Crystal  Space group  Case  Theory  Remark  Result  experiment
orthorhombic Hg5SnSe4Te2  Pmm2  -  r2SCAN meta-GGA  -  density of states within about 0.4 eV of the Fermi level 0.430 states/eV per atom  -
rhombohedral Bi2Sn3P6  R3m  -  r2SCAN meta-GGA  -  density 6.403 g/cm³; mean distance to the nearest neighbour 2.684 Å; lattice constant a 3.962 Å; lattice constant c 54.93 Å; mean distance from the P site to its first shell of neighbours 2.738 Å  -
orthorhombic RhC4N2H4Br2  Cmmm  -  DFT-LDA  -  net magnetic moment 0.0 μB per atom  -
Cu3GeTe4  I-42m  -  r2SCAN meta-GGA  -  lattice constant a 5.932 Å; lattice constant c 11.90 Å; density 6.137 g/cm³; mean distance to the nearest neighbour 2.557 Å  -
tetragonal TiSiO4  I4_1/a  +3% uniaxial strain along [110]  GGA-PBEsol  -  computed smallest direct gap 2.433 eV  -
monoclinic InGeBi  Cm  -  GGA-PBEsol  -  bulk modulus 51 GPa  -
Bi2S2Se  Immm  -  PET-OMat-S (machine-learned potential)  -  volume 31 Å³ per atom  -
Ce2Ag2O2TeS  Imma  -  GGA-PBEsol  -  volume 19 Å³ per atom  -
Pt3AuBi8  R-3  -  PET-MAD-S 1.6 (machine-learned potential)  -  volume 26 Å³ per atom  -
orthorhombic IrB2  Pmmn  at 15 GPa  GGA-PBEsol  -  density of states within about 0.2 eV of the Fermi level 0.262 states/eV per atom  -
rhombohedral Sn5GeN8  R-3m  -  AK13  -  mean electron effective mass 0.12 electron masses  -
triclinic C18H12F4  P-1  -2% uniaxial strain along [010]  rVV10  doubtful  hole mass (harmonic mean over directions) 0.630 m_e  -
trigonal Mg4Zn4S7Se  P3m1  -1.5% biaxial strain in the (10-10) plane  HSE06 hybrid DFT  -  computed smallest direct gap 3.137 eV; energy relative to the unstrained cell 3.368 meV/atom; mean in-plane stress, positive in tension -1.666 GPa  -
trigonal In4Ga2P5As  P3m1  +3% uniaxial strain along [1-100]  r2SCAN meta-GGA  -  volume 25 Å³ per atom  -
monoclinic C2H2N4O12  P2_1/c  -  r2SCAN+D3(BJ)  -  mean electron effective mass 7.79 electron masses  -
orthorhombic Nb11Ta  Cmmm  -  GGA-PBEsol  -  lowest optical phonon at the zone centre (negative if imaginary) 97.67 cm⁻¹  -
trigonal NbSn3SSe7  P3m1  -  r2SCAN+D3(BJ)+SOC  -  density of states within about 0.4 eV of the Fermi level 0.207 states/eV per atom  -
tetragonal Mn2Fe3Pt5  P4/mmm  -  MACE-MPA-0 (machine-learned potential)  not the ground state  volume 14 Å³ per atom  -
cubic SrB6  Pm-3m  -  GGA-PBEsol  -  longitudinal speed of sound in a polycrystal 9.306 km/s; transverse speed of sound in a polycrystal 5.670 km/s; elastic Debye temperature 854.2 K  Debye temperature = 889 K
orthorhombic K2CdSiTe4  Fmm2  -  DFT-LDA  doubtful: it includes the strain energy of another functional's geometry  formation energy -0.6 eV per atom  -
trigonal Sn3PtS6Se2  P3m1  -  HLE17  -  hole mass (harmonic mean over directions) 1.918 m_e  -
NbMo2CrN2  P4mm  -  PBEsol+SOC  -  net magnetic moment 0.3 μB per atom  -
cubic TiV2Mo  Fm-3m  -  r2SCAN meta-GGA  -  density of states within about 0.2 eV of the Fermi level 1.725 states/eV per atom; mean Fermi velocity 3.644 10⁵ m/s  -
orthorhombic TcPt3O6  Cmmm  -3% biaxial strain in the (010) plane  rev-vdW-DF2  -  density of states within about 0.2 eV of the Fermi level 0.500 states/eV per atom; energy relative to the unstrained cell 18.62 meV/atom; mean in-plane stress, positive in tension -8.257 GPa  -
LiSc2OsO6  P21/c  -  GGA-PBEsol  -  largest spin moment on one atom 1.957 μB  -
triclinic C6H16O14  P-1  at 1 GPa  GW (G0W0 from HSE06)  -  computed smallest direct gap 8.911 eV  -
tetragonal Cu2CdGeSe4  -  +1.2% uniaxial strain along [110]  SOGGA  -  volume 22 Å³ per atom  -
MgZn5S4Se2  P3m1  at 4 GPa  r2SCAN+D4  -  computed smallest direct gap 2.352 eV  -
rhombohedral Rb2KAu3Bi2  R-3m  +4.5% shear strain between [0001] and [11-20]  r2SCAN meta-GGA  -  hole mass (harmonic mean over directions) 0.356 m_e; energy relative to the unstrained cell 1.663 meV/atom; shear stress 0.352 GPa  -
NbCu3  Fm-3m  -  HSE06 hybrid DFT  -  density of states within about 0.2 eV of the Fermi level 0.219 states/eV per atom; mean Fermi velocity 5.763 10⁵ m/s  -
monoclinic CBr3F3Ge  C2/m  at 1 GPa  HSE06+D3  -  longest distance from C to its first shell of neighbours 1.349 Å; change in volume -11.99 %  -
tetragonal HgBe4S5  I-4  -  HSE06 hybrid DFT  -  computed band gap 4.3 eV  -